{"compound": "BaGa", "space_group": "I4/mmm", "system": "Sn substituting for Ga, 3.12% Sn", "method": "r2SCAN meta-GGA", "lattice constant a [Å]": 7.461, "lattice constant c [Å]": 9.338, "mean distance from the doped site to its 2 nearest neighbours [Å]": 2.829, "change in volume per atom [%]": 0.996}
{"compound": "Cd4P7Te", "space_group": "P1", "system": "far pair", "method": "r2SCAN meta-GGA", "interaction energy of the pair (negative for attraction) [eV]": -0.633}
{"compound": "Mg4Au3Cu", "space_group": "R-3m", "method": "HSE06 hybrid DFT", "calculated band gap [eV]": 0.00}
{"compound": "InCoTi2", "space_group": "P-1", "method": "BEEF-vdW", "density of states within about 0.4 eV of the Fermi level [states/eV per atom]": 0.902}
{"compound": "eta-trimanganese dinitride", "space_group": "I4/mmm", "system": "substitutional vanadium impurity at the Mn site (5-fold site), dopant: V, 6.67%", "method": "HSE06 hybrid DFT", "remark": "not the ground state; doubtful", "net spin moment of the cell [μB]": 52.17, "largest spin moment on one atom [μB]": 3.841}
{"compound": "AlPt2Cr", "space_group": "P4/mmm", "system": "Cr_Al^{0}, 32-atom supercell, elemental reference states", "method": "DFT (PBEsol)", "remark": "doubtful", "formation energy [eV]": 0.91}
{"compound": "Sn6AsTe3S2", "space_group": "C2/m", "system": "(010) surface, 19.1 Å film", "method": "MACE-MPA-0 (machine-learned potential)", "surface energy [J/m2]": 0.20}
{"compound": "W3Si5C8", "space_group": "Pm", "system": "Ge_C (site 7 of 8), 1/16 substitution", "method": "HSE06 hybrid DFT", "substitution energy [eV]": 1.55}
{"compound": "Ca3AuIn3Ge2", "space_group": "P-62m", "system": "(10-10) surface, 19.0 Å film", "method": "optB88-vdW", "density of states within about 0.2 eV of the Fermi level [states/eV per atom]": 0.320}
{"compound": "La2ScPd4Sb3", "space_group": "P-4m2", "system": "Ag substituting for Pd (site 2 of 3), 12.5% Ag", "method": "HSE06 hybrid DFT", "density of states within about 0.4 eV of the Fermi level [states/eV per atom]": 0.350}
{"compound": "Al6PAs5", "space_group": "C2", "system": "(100) surface, 12.0 Å film", "method": "HISS", "calculated smallest direct gap [eV]": 2.047}
{"compound": "Zn2IrSr", "space_group": "P6_3/mmc", "system": "(10-10)-oriented surface, 7.4-Å-thick slab", "method": "HSE06 hybrid DFT", "work function [eV]": 3.36}